First-principles data

With DFT-HSE06, we obtain for zirconium substituting for scandium in a sheet of ScOBr (scandium oxybromide) (1 in 8) (remark: doubtful) an ionization potential of 4.45 eV.
With HISS, we obtain for the (100) face of Cs2PbCl2Br2 (No. 139) (5.6 Å film) an ionization potential of 6.43 eV.
With HSE06@PBE, we obtain for the (010) face of SiGe2N4 (No. 11) (6.0 Å film) an ionization potential of 7.01 eV.
Calculations on the (010) surface of Ca2SiS4 (Fddd) (11.9 Å film) with BLYP yield an ionization potential of 5.45 eV.
With DFT-r2SCAN, we obtain for the (100) face of Zn2GaNO2 (No. 36) (4.8 Å film) an ionization potential of 5.55 eV.
Calculations on the (11-20) surface of BeCd3S2Te2 (R3m) (6.3 Å film) with HSE12 yield an ionization potential of 6.25 eV.
Calculations on the (001) face of lead telluride (PbTe2) (No. 205) (15.3 Å film) with DFT-HSE06 yield an ionization potential of 4.61 eV.
Calculations on a nanosheet of ordered PtS1.5Se0.5 (No. 12) (2 layers) with rev-vdW-DF2 yield an ionization potential of 5.88 eV.